According to hybrid DFT (HSE06), RbNaMg2F6 (space group P4/mmm) (remark: doubtful: it includes the strain energy of another functional's geometry) has an alloy formation enthalpy from the Pm-3m parent compounds RbMgF3 and NaMgF3 of 6.919 meV/atom.